Relaxed structures from a DFT study of CH3 adsorbed on Al-terminated Al3Ta(110) precovered with 2.9 C2H5 per nm²

They can include metastable forms and reference structures, such as a clean host or a free molecule. Learned potentials proposed many of the starting structures, and made any amorphous part.

A slab (Al66C9H23Ta18), relaxed in rev-vdW-DF2 with the first 48 atoms held:
116
Lattice="10.8783 0 0 -2.7196 12.8247 0 0 0 25" pbc="T T F"
Al 1.36 2.138 6
Al 4.079 2.138 6
Al 6.799 2.138 6
Al 9.518 2.138 6
Al -1.36 6.412 6
Al 1.36 6.412 6
Al 4.079 6.412 6
Al 6.799 6.412 6
Al -1.36 10.687 6
Al 1.36 10.687 6
Al 4.079 10.687 6
Al 6.799 10.687 6
Al 0 0 7.36
Ta 2.72 0 7.36
Al 5.439 0 7.36
Ta 8.159 0 7.36
Ta 0 4.275 7.36
Al 2.72 4.275 7.36
Ta 5.439 4.275 7.36
Al 8.159 4.275 7.36
Al 0 8.55 7.36
Ta 2.72 8.55 7.36
Al 5.439 8.55 7.36
Ta 8.159 8.55 7.36
Al 1.36 2.138 8.72
Al 4.079 2.138 8.72
Al 6.799 2.138 8.72
Al 9.518 2.138 8.72
Al -1.36 6.412 8.72
Al 1.36 6.412 8.72
Al 4.079 6.412 8.72
Al 6.799 6.412 8.72
Al -1.36 10.687 8.72
Al 1.36 10.687 8.72
Al 4.079 10.687 8.72
Al 6.799 10.687 8.72
Ta 0 0 10.079
Al 2.72 0 10.079
Ta 5.439 0 10.079
Al 8.159 0 10.079
Al 0 4.275 10.079
Ta 2.72 4.275 10.079
Al 5.439 4.275 10.079
Ta 8.159 4.275 10.079
Ta 0 8.55 10.079
Al 2.72 8.55 10.079
Ta 5.439 8.55 10.079
Al 8.159 8.55 10.079
Al 4.076 2.137 11.369
Al 9.514 2.136 11.371
Al 4.065 6.416 11.367
Al 9.508 6.412 11.369
Al -1.346 10.688 11.414
Al 1.373 10.68 11.393
Al 6.815 10.689 11.388
Al 1.359 2.143 11.486
Al 6.795 2.133 11.498
Al 1.35 6.409 11.493
Al 6.786 6.418 11.491
Al 4.096 10.684 11.496
Ta -0.063 4.274 12.733
Ta 5.375 4.281 12.738
Ta 2.727 8.546 12.749
Ta 5.494 12.819 12.75
Ta 2.759 0.001 12.765
Ta 8.184 8.554 12.769
Al 0.053 0.056 12.999
Al 2.644 4.279 13.005
Al 8.086 4.268 13.004
Al 0.027 8.499 13.009
Al 5.452 8.567 13.012
Al 2.782 12.819 13.033
Al 9.502 2.144 13.958
Al 4.082 2.154 13.959
Al 4.056 6.418 13.957
Al 9.507 6.393 13.964
Al -1.325 10.693 14.048
Al 1.373 10.657 14.005
Al 6.854 10.717 14.001
Al 6.795 2.148 14.373
Al 1.35 2.169 14.357
Al 1.332 6.378 14.358
Al 6.772 6.368 14.352
Al 4.114 10.709 14.363
C 1.345 2.175 16.374
C 6.784 2.157 16.39
C 1.43 6.363 16.375
C 6.822 6.39 16.37
C 4.119 10.62 16.367
H 1.766 1.207 16.7
H 7.239 1.204 16.716
H 2.067 2.948 16.7
H 7.478 2.955 16.713
H 4.944 3.3 16.728
H -0.459 3.378 16.703
H 3.318 5.294 16.701
H 8.736 5.378 16.73
H 0.789 5.535 16.724
H 6.194 5.55 16.715
H 3.491 7.065 16.659
H 8.854 7.154 16.693
H 0.945 7.297 16.716
H 6.308 7.316 16.691
H 3.624 9.704 16.726
H 4.715 1.538 16.783
H 10.137 1.625 16.773
H 5.135 10.656 16.793
H 3.566 11.487 16.771
C -0.018 2.42 17.029
C 5.414 2.353 17.046
C 2.829 6.242 16.987
C 8.213 6.31 17.007
H 0.041 2.45 18.131
H 5.472 2.376 18.148
H 2.815 6.274 18.09
H 8.175 6.337 18.11

A slab (Al66C9H23Ta18), relaxed in rev-vdW-DF2 with the first 48 atoms held:
116
Lattice="10.8783 0 0 -2.7196 12.8247 0 0 0 25" pbc="T T F"
Al 1.36 2.138 6
Al 4.079 2.138 6
Al 6.799 2.138 6
Al 9.518 2.138 6
Al -1.36 6.412 6
Al 1.36 6.412 6
Al 4.079 6.412 6
Al 6.799 6.412 6
Al -1.36 10.687 6
Al 1.36 10.687 6
Al 4.079 10.687 6
Al 6.799 10.687 6
Al 0 0 7.36
Ta 2.72 0 7.36
Al 5.439 0 7.36
Ta 8.159 0 7.36
Ta 0 4.275 7.36
Al 2.72 4.275 7.36
Ta 5.439 4.275 7.36
Al 8.159 4.275 7.36
Al 0 8.55 7.36
Ta 2.72 8.55 7.36
Al 5.439 8.55 7.36
Ta 8.159 8.55 7.36
Al 1.36 2.138 8.72
Al 4.079 2.138 8.72
Al 6.799 2.138 8.72
Al 9.518 2.138 8.72
Al -1.36 6.412 8.72
Al 1.36 6.412 8.72
Al 4.079 6.412 8.72
Al 6.799 6.412 8.72
Al -1.36 10.687 8.72
Al 1.36 10.687 8.72
Al 4.079 10.687 8.72
Al 6.799 10.687 8.72
Ta 0 0 10.079
Al 2.72 0 10.079
Ta 5.439 0 10.079
Al 8.159 0 10.079
Al 0 4.275 10.079
Ta 2.72 4.275 10.079
Al 5.439 4.275 10.079
Ta 8.159 4.275 10.079
Ta 0 8.55 10.079
Al 2.72 8.55 10.079
Ta 5.439 8.55 10.079
Al 8.159 8.55 10.079
Al 4.076 2.137 11.369
Al 9.514 2.136 11.371
Al 4.065 6.416 11.366
Al 9.508 6.412 11.37
Al -1.346 10.688 11.414
Al 1.373 10.68 11.393
Al 6.815 10.689 11.387
Al 1.359 2.143 11.486
Al 6.795 2.134 11.498
Al 1.35 6.409 11.493
Al 6.786 6.419 11.493
Al 4.096 10.684 11.496
Ta -0.063 4.273 12.735
Ta 5.376 4.282 12.739
Ta 5.495 12.819 12.747
Ta 2.759 0.001 12.765
Ta 2.728 8.544 12.751
Ta 8.185 8.556 12.769
Al 0.053 0.056 12.999
Al 2.644 4.278 13.005
Al 8.086 4.268 13.006
Al 0.028 8.499 13.009
Al 5.453 8.566 13.014
Al 2.781 12.821 13.029
Al 9.501 2.143 13.959
Al 4.082 2.155 13.959
Al 4.057 6.416 13.956
Al 9.506 6.394 13.964
Al -1.323 10.694 14.046
Al 1.375 10.658 14.007
Al 6.857 10.718 14.001
Al 6.795 2.143 14.372
Al 1.35 2.167 14.357
Al 1.333 6.378 14.358
Al 6.775 6.364 14.366
Al 4.113 10.715 14.35
C 1.335 2.145 16.374
C 6.766 2.142 16.389
C 1.437 6.337 16.373
C 6.777 6.424 16.37
C 4.152 10.618 16.368
H 3.761 9.623 16.647
H 1.782 1.185 16.686
H 7.245 1.202 16.716
H 10.14 1.526 16.747
H 2.03 2.933 16.717
H 7.433 2.959 16.721
H 4.892 3.23 16.721
H -0.506 3.289 16.722
H 3.342 5.296 16.684
H 0.81 5.492 16.707
H 3.485 7.07 16.668
H 0.936 7.257 16.728
H 6.332 7.373 16.716
H 3.403 11.351 16.723
H 4.712 1.462 16.759
H 6.19 5.594 16.793
H 7.797 6.372 16.784
H 6.254 10.122 16.751
H 5.909 11.867 16.77
C -0.039 2.336 17.026
C 5.386 2.294 17.035
C 2.837 6.231 16.984
C 5.501 10.879 17.043
H 0.013 2.34 18.129
H 5.433 2.309 18.137
H 2.824 6.247 18.087
H 5.436 10.846 18.144

A slab (Al66C9H23Ta18), relaxed in rev-vdW-DF2 with the first 48 atoms held:
116
Lattice="10.8783 0 0 -2.7196 12.8247 0 0 0 25" pbc="T T F"
Al 1.36 2.138 6
Al 4.079 2.138 6
Al 6.799 2.138 6
Al 9.518 2.138 6
Al -1.36 6.412 6
Al 1.36 6.412 6
Al 4.079 6.412 6
Al 6.799 6.412 6
Al -1.36 10.687 6
Al 1.36 10.687 6
Al 4.079 10.687 6
Al 6.799 10.687 6
Al 0 0 7.36
Ta 2.72 0 7.36
Al 5.439 0 7.36
Ta 8.159 0 7.36
Ta 0 4.275 7.36
Al 2.72 4.275 7.36
Ta 5.439 4.275 7.36
Al 8.159 4.275 7.36
Al 0 8.55 7.36
Ta 2.72 8.55 7.36
Al 5.439 8.55 7.36
Ta 8.159 8.55 7.36
Al 1.36 2.138 8.72
Al 4.079 2.138 8.72
Al 6.799 2.138 8.72
Al 9.518 2.138 8.72
Al -1.36 6.412 8.72
Al 1.36 6.412 8.72
Al 4.079 6.412 8.72
Al 6.799 6.412 8.72
Al -1.36 10.687 8.72
Al 1.36 10.687 8.72
Al 4.079 10.687 8.72
Al 6.799 10.687 8.72
Ta 0 0 10.079
Al 2.72 0 10.079
Ta 5.439 0 10.079
Al 8.159 0 10.079
Al 0 4.275 10.079
Ta 2.72 4.275 10.079
Al 5.439 4.275 10.079
Ta 8.159 4.275 10.079
Ta 0 8.55 10.079
Al 2.72 8.55 10.079
Ta 5.439 8.55 10.079
Al 8.159 8.55 10.079
Al 4.065 2.133 11.366
Al 9.508 2.137 11.37
Al 4.074 6.41 11.371
Al 9.515 6.415 11.369
Al -1.345 10.694 11.391
Al 4.097 10.684 11.389
Al 6.813 10.686 11.415
Al 1.35 2.143 11.492
Al 6.787 2.13 11.491
Al 1.355 6.419 11.497
Al 6.797 6.405 11.486
Al 1.377 10.691 11.495
Ta 2.726 0.005 12.749
Ta -0.065 4.283 12.736
Ta 5.377 4.262 12.738
Ta 8.197 8.549 12.767
Ta 2.777 8.554 12.75
Ta 5.464 12.819 12.768
Al 0.025 0.056 13.01
Al 2.644 4.282 13.009
Al 8.085 4.284 13.002
Al 5.493 8.496 13.002
Al 0.064 8.56 13.032
Al 2.731 12.811 13.007
Al 4.045 2.137 13.957
Al 9.501 2.164 13.965
Al -1.353 6.407 13.959
Al 4.074 6.405 13.959
Al -1.349 10.717 14.001
Al 4.133 10.655 14.002
Al 6.833 10.681 14.049
Al 6.771 2.173 14.345
Al 1.333 2.173 14.359
Al 1.357 6.399 14.37
Al 6.784 6.378 14.36
Al 1.391 10.667 14.361
C 6.722 2.091 16.362
C 1.334 2.164 16.378
C 6.868 6.315 16.375
C 1.417 6.367 16.387
C 1.478 10.784 16.362
H 7.138 1.111 16.653
H 1.763 1.197 16.695
H 4.629 1.532 16.711
H 2.049 2.94 16.71
H 7.441 2.85 16.724
H 4.918 3.287 16.723
H -0.478 3.351 16.723
H 0.934 5.426 16.704
H 6.328 5.402 16.684
H 8.873 5.479 16.686
H 3.468 5.668 16.731
H 0.758 7.184 16.736
H 6.267 7.168 16.742
H 8.82 7.258 16.713
H 3.301 7.439 16.727
H 2.219 11.544 16.667
H 10.128 1.595 16.764
H 1.789 9.818 16.791
H 0.513 11.072 16.808
C 5.352 2.313 17.009
C -0.031 2.39 17.034
C 8.265 6.347 17.001
C 2.802 6.5 17.026
H 5.397 2.291 18.112
H 0.025 2.402 18.137
H 8.236 6.327 18.104
H 2.762 6.494 18.129

A slab (Al66C9H23Ta18), relaxed in rev-vdW-DF2 with the first 48 atoms held:
116
Lattice="10.8783 0 0 -2.7196 12.8247 0 0 0 25" pbc="T T F"
Al 1.36 2.138 6
Al 4.079 2.138 6
Al 6.799 2.138 6
Al 9.518 2.138 6
Al -1.36 6.412 6
Al 1.36 6.412 6
Al 4.079 6.412 6
Al 6.799 6.412 6
Al -1.36 10.687 6
Al 1.36 10.687 6
Al 4.079 10.687 6
Al 6.799 10.687 6
Al 0 0 7.36
Ta 2.72 0 7.36
Al 5.439 0 7.36
Ta 8.159 0 7.36
Ta 0 4.275 7.36
Al 2.72 4.275 7.36
Ta 5.439 4.275 7.36
Al 8.159 4.275 7.36
Al 0 8.55 7.36
Ta 2.72 8.55 7.36
Al 5.439 8.55 7.36
Ta 8.159 8.55 7.36
Al 1.36 2.138 8.72
Al 4.079 2.138 8.72
Al 6.799 2.138 8.72
Al 9.518 2.138 8.72
Al -1.36 6.412 8.72
Al 1.36 6.412 8.72
Al 4.079 6.412 8.72
Al 6.799 6.412 8.72
Al -1.36 10.687 8.72
Al 1.36 10.687 8.72
Al 4.079 10.687 8.72
Al 6.799 10.687 8.72
Ta 0 0 10.079
Al 2.72 0 10.079
Ta 5.439 0 10.079
Al 8.159 0 10.079
Al 0 4.275 10.079
Ta 2.72 4.275 10.079
Al 5.439 4.275 10.079
Ta 8.159 4.275 10.079
Ta 0 8.55 10.079
Al 2.72 8.55 10.079
Ta 5.439 8.55 10.079
Al 8.159 8.55 10.079
Al 4.069 2.137 11.37
Al 9.503 2.134 11.367
Al 4.076 6.415 11.369
Al 9.513 6.41 11.371
Al -1.343 10.684 11.388
Al 1.373 10.686 11.414
Al 4.093 10.694 11.393
Al 1.348 2.13 11.491
Al 6.79 2.143 11.492
Al 1.357 6.405 11.486
Al 6.795 6.419 11.498
Al 6.815 10.691 11.494
Ta 8.164 0.007 12.748
Ta -0.063 4.262 12.739
Ta 5.375 4.284 12.737
Ta 2.758 8.549 12.768
Ta 8.216 8.554 12.751
Ta 0.026 12.818 12.766
Al 5.464 0.053 13.007
Al 2.646 4.282 13.004
Al 8.083 4.28 13.006
Al 0.053 8.495 13.001
Al 5.502 8.556 13.033
Al -2.707 12.812 13.01
Al 9.486 2.137 13.958
Al 4.064 2.163 13.965
Al 4.083 6.405 13.957
Al 9.509 6.404 13.958
Al -1.304 10.655 14.001
Al 1.395 10.681 14.047
Al 4.092 10.716 14.005
Al 1.335 2.172 14.345
Al 6.833 10.666 14.347
Al 6.772 2.169 14.358
Al 1.343 6.378 14.358
Al 6.792 6.397 14.384
C 1.311 2.093 16.364
C 6.769 2.138 16.375
C 1.393 6.322 16.372
C 6.896 6.394 16.385
C 6.864 10.819 16.361
H 6.362 11.771 16.611
H 1.795 1.144 16.655
H 7.006 1.101 16.675
H 10.139 1.402 16.728
H 4.611 1.98 16.748
H 7.617 2.757 16.722
H 1.981 2.9 16.715
H -0.558 3.172 16.749
H 5.225 3.646 16.746
H 0.815 5.43 16.677
H 3.355 5.409 16.716
H 7.52 5.549 16.726
H 0.819 7.199 16.727
H 3.374 7.19 16.731
H 6.205 10.015 16.739
H -1.985 11.566 16.716
H 7.36 7.324 16.751
H 8.751 9.793 16.801
H 5.909 6.286 16.861
C -0.063 2.225 17.025
C 5.472 2.612 17.037
C 2.781 6.303 17.018
C 8.234 10.739 17.038
H -0.005 2.201 18.127
H 5.524 2.583 18.139
H 2.737 6.293 18.121
H 8.166 10.801 18.138

A slab (Al66C9H23Ta18), relaxed in rev-vdW-DF2 with the first 48 atoms held:
116
Lattice="10.8783 0 0 -2.7196 12.8247 0 0 0 25" pbc="T T F"
Al 1.36 2.138 6
Al 4.079 2.138 6
Al 6.799 2.138 6
Al 9.518 2.138 6
Al -1.36 6.412 6
Al 1.36 6.412 6
Al 4.079 6.412 6
Al 6.799 6.412 6
Al -1.36 10.687 6
Al 1.36 10.687 6
Al 4.079 10.687 6
Al 6.799 10.687 6
Al 0 0 7.36
Ta 2.72 0 7.36
Al 5.439 0 7.36
Ta 8.159 0 7.36
Ta 0 4.275 7.36
Al 2.72 4.275 7.36
Ta 5.439 4.275 7.36
Al 8.159 4.275 7.36
Al 0 8.55 7.36
Ta 2.72 8.55 7.36
Al 5.439 8.55 7.36
Ta 8.159 8.55 7.36
Al 1.36 2.138 8.72
Al 4.079 2.138 8.72
Al 6.799 2.138 8.72
Al 9.518 2.138 8.72
Al -1.36 6.412 8.72
Al 1.36 6.412 8.72
Al 4.079 6.412 8.72
Al 6.799 6.412 8.72
Al -1.36 10.687 8.72
Al 1.36 10.687 8.72
Al 4.079 10.687 8.72
Al 6.799 10.687 8.72
Ta 0 0 10.079
Al 2.72 0 10.079
Ta 5.439 0 10.079
Al 8.159 0 10.079
Al 0 4.275 10.079
Ta 2.72 4.275 10.079
Al 5.439 4.275 10.079
Ta 8.159 4.275 10.079
Ta 0 8.55 10.079
Al 2.72 8.55 10.079
Ta 5.439 8.55 10.079
Al 8.159 8.55 10.079
Al 4.076 2.137 11.37
Al 9.514 2.136 11.371
Al 4.065 6.417 11.366
Al 9.508 6.412 11.369
Al -1.346 10.688 11.414
Al 1.373 10.68 11.393
Al 6.815 10.689 11.388
Al 1.359 2.144 11.486
Al 6.795 2.133 11.498
Al 1.35 6.409 11.492
Al 6.786 6.418 11.491
Al 4.096 10.684 11.496
Ta -0.063 4.274 12.733
Ta 5.375 4.281 12.738
Ta 2.727 8.546 12.749
Ta 2.759 0.001 12.766
Ta 8.184 8.554 12.769
Ta 5.494 12.819 12.75
Al 0.053 0.056 12.999
Al 2.644 4.279 13.006
Al 8.086 4.269 13.005
Al 0.027 8.499 13.009
Al 5.452 8.567 13.012
Al 2.782 12.819 13.034
Al 9.503 2.144 13.959
Al 4.082 2.154 13.959
Al 4.056 6.418 13.957
Al 9.507 6.394 13.964
Al -1.324 10.693 14.047
Al 1.373 10.658 14.005
Al 6.855 10.718 14.001
Al 6.795 2.148 14.373
Al 1.35 2.17 14.357
Al 1.332 6.38 14.358
Al 6.772 6.369 14.352
Al 4.114 10.708 14.363
C 1.348 2.182 16.374
C 6.787 2.158 16.39
C 1.432 6.377 16.375
C 6.821 6.394 16.37
C 4.125 10.611 16.367
H 3.502 7.055 16.65
H 1.755 1.209 16.702
H 7.238 1.204 16.715
H 2.081 2.945 16.697
H 7.484 2.953 16.712
H 4.953 3.309 16.73
H -0.439 3.41 16.699
H 3.306 5.287 16.707
H 8.716 5.349 16.733
H 0.78 5.561 16.733
H 6.179 5.566 16.718
H 8.866 7.123 16.691
H 0.961 7.322 16.708
H 6.323 7.33 16.689
H 3.625 9.696 16.722
H 4.715 1.549 16.786
H 10.133 1.662 16.779
H 5.143 10.637 16.79
H 3.58 11.479 16.776
C -0.01 2.449 17.03
C 5.419 2.361 17.048
C 2.83 6.243 16.986
C 8.21 6.292 17.008
H 0.051 2.482 18.131
H 2.818 6.285 18.089
H 8.172 6.323 18.11
H 5.478 2.382 18.15

A slab (Al66C8H20Ta18), relaxed in rev-vdW-DF2 with the first 48 atoms held:
112
Lattice="10.8783 0 0 -2.7196 12.8247 0 0 0 25" pbc="T T F"
Al 1.36 2.138 6
Al 4.079 2.138 6
Al 6.799 2.138 6
Al 9.518 2.138 6
Al -1.36 6.412 6
Al 1.36 6.412 6
Al 4.079 6.412 6
Al 6.799 6.412 6
Al -1.36 10.687 6
Al 1.36 10.687 6
Al 4.079 10.687 6
Al 6.799 10.687 6
Al 0 0 7.36
Ta 2.72 0 7.36
Al 5.439 0 7.36
Ta 8.159 0 7.36
Ta 0 4.275 7.36
Al 2.72 4.275 7.36
Ta 5.439 4.275 7.36
Al 8.159 4.275 7.36
Al 0 8.55 7.36
Ta 2.72 8.55 7.36
Al 5.439 8.55 7.36
Ta 8.159 8.55 7.36
Al 1.36 2.138 8.72
Al 4.079 2.138 8.72
Al 6.799 2.138 8.72
Al 9.518 2.138 8.72
Al -1.36 6.412 8.72
Al 1.36 6.412 8.72
Al 4.079 6.412 8.72
Al 6.799 6.412 8.72
Al -1.36 10.687 8.72
Al 1.36 10.687 8.72
Al 4.079 10.687 8.72
Al 6.799 10.687 8.72
Ta 0 0 10.079
Al 2.72 0 10.079
Ta 5.439 0 10.079
Al 8.159 0 10.079
Al 0 4.275 10.079
Ta 2.72 4.275 10.079
Al 5.439 4.275 10.079
Ta 8.159 4.275 10.079
Ta 0 8.55 10.079
Al 2.72 8.55 10.079
Ta 5.439 8.55 10.079
Al 8.159 8.55 10.079
Al 4.071 2.136 11.371
Al 9.51 2.136 11.371
Al 4.072 6.413 11.37
Al 9.511 6.413 11.37
Al -1.346 10.688 11.416
Al 1.372 10.686 11.416
Al 4.093 10.688 11.416
Al 6.812 10.686 11.416
Al 1.355 2.139 11.49
Al 6.795 2.139 11.49
Al 1.355 6.411 11.49
Al 6.794 6.411 11.49
Ta -0.063 4.275 12.733
Ta 5.377 4.275 12.734
Ta 2.751 0.001 12.772
Ta 8.19 0.001 12.772
Ta 2.752 8.548 12.773
Ta 8.191 8.548 12.772
Al 0.038 0.042 13.014
Al 5.477 0.042 13.014
Al 2.647 4.278 12.999
Al 8.086 4.278 12.999
Al 0.04 8.511 13.013
Al 5.479 8.511 13.012
Al 4.069 2.16 13.965
Al 9.508 2.16 13.965
Al 4.077 6.395 13.965
Al 9.516 6.395 13.964
Al -1.332 10.688 14.05
Al 1.388 10.684 14.051
Al 4.107 10.688 14.05
Al 6.827 10.684 14.051
Al 1.346 2.174 14.363
Al 6.786 2.174 14.363
Al 1.345 6.372 14.365
Al 6.785 6.373 14.365
C 1.344 2.184 16.381
C 6.791 2.191 16.381
C 1.436 6.326 16.38
C 6.875 6.337 16.38
H 1.776 1.221 16.708
H 7.228 1.232 16.711
H 2.055 2.966 16.708
H 7.499 2.978 16.702
H -0.473 3.367 16.71
H 4.97 3.366 16.712
H 0.852 5.447 16.705
H 3.394 5.389 16.695
H 6.337 5.43 16.706
H 8.88 5.507 16.704
H 0.883 7.215 16.738
H 3.436 7.169 16.7
H 6.275 7.196 16.735
H 8.826 7.286 16.701
H 4.712 1.609 16.777
H 10.14 1.611 16.769
C -0.023 2.412 17.033
C 5.425 2.414 17.036
C 2.835 6.291 17.001
C 8.273 6.38 17.004
H 0.03 2.435 18.135
H 5.481 2.442 18.138
H 2.811 6.288 18.104
H 8.246 6.378 18.108
